tantalum silicide (Ta₃Si) (No. 62) by DFT (r2SCAN) => Ta 5d orbital occupancy per atom 4.1, occupied Ta 5d band center relative to the Fermi level -2.46 eV, Si 3p orbital occupancy per atom 3.0, occupied Si 3p band center relative to the Fermi level -3.98 eV
Ca4In3Ge (Pmm2) by DFT (r2SCAN) => Ge 4p orbital occupancy per atom 3.7, occupied Ge 4p band center relative to the Fermi level -1.73 eV
intermetallic ZrTiAuIn (No. 99) by DFT (r2SCAN) => Zr 4d orbital occupancy per atom 3.2, occupied Zr 4d band center relative to the Fermi level -1.74 eV, Ti 3d orbital occupancy per atom 2.9, occupied Ti 3d band center relative to the Fermi level -1.56 eV, Au 5d orbital occupancy per atom 9.5, occupied Au 5d band center relative to the Fermi level -5.15 eV
intermetallic CaLa₄Ru (No. 11) by DFT (r2SCAN) => La 5d orbital occupancy per atom 2.3, occupied La 5d band centre relative to the VBM -1.27 eV, La 4f orbital occupancy per atom 0.1, occupied La 4f band centre relative to the VBM -1.43 eV, Ru 4d orbital occupancy per atom 7.3, occupied Ru 4d band centre relative to the VBM -2.19 eV
Li2Co(SO4)2 (P21/c) by r²SCAN+U => Co 3d orbital occupancy per atom 7.2, occupied Co 3d band centre relative to the VBM -2.30 eV, S 3p orbital occupancy per atom 1.2, occupied S 3p band centre relative to the VBM -6.69 eV, O 2p orbital occupancy per atom 5.0, occupied O 2p band centre relative to the VBM -3.42 eV
lutetium zirconium oxide (Lu₄Zr₃O₁₂) (No. 2) by DFT (r2SCAN) => Lu 5d orbital occupancy per atom 1.2, occupied Lu 5d band centre relative to the VBM -2.66 eV, Lu 4f orbital occupancy per atom 14, occupied Lu 4f band centre relative to the VBM -1.46 eV, Zr 4d orbital occupancy per atom 1.7, occupied Zr 4d band centre relative to the VBM -3.08 eV
bismuth palladium oxide (Bi₄PdO₇) (No. 12) by DFT (r2SCAN) => O 2p orbital occupancy per atom 5.0, occupied O 2p band centre relative to the VBM -3.39 eV
zirconium titanium arsenide (Zr₃Ti₄As₄) (No. 71) by DFT (r2SCAN) => As 4p orbital occupancy per atom 3.8, occupied As 4p band center relative to the Fermi level -4.09 eV
strontium silver fluoride (SrAg₂F₄) (No. 12) by DFT (r2SCAN) => Ag 4d orbital occupancy per atom 9.9, occupied Ag 4d band centre relative to the VBM -1.27 eV, F 2p orbital occupancy per atom 5.7, occupied F 2p band centre relative to the VBM -3.44 eV
C₂H₅N₃S₂ (No. 4) by r²SCAN+rVV10 => S 3p orbital occupancy per atom 4.4, occupied S 3p band centre relative to the VBM -1.78 eV
La3SiO2N3 (Fmm2) by DFT (r2SCAN) => La 5d orbital occupancy per atom 1.3, occupied La 5d band centre relative to the VBM -3.12 eV, La 4f orbital occupancy per atom 0.2, occupied La 4f band centre relative to the VBM -2.27 eV, Si 3p orbital occupancy per atom 1.0, occupied Si 3p band centre relative to the VBM -4.20 eV
Ra2CmSbO6 (Fm-3m) by DFT (r2SCAN) => Sb 5p orbital occupancy per atom 1.1, occupied Sb 5p band centre relative to the VBM -4.98 eV, O 2p orbital occupancy per atom 5.1, occupied O 2p band centre relative to the VBM -2.67 eV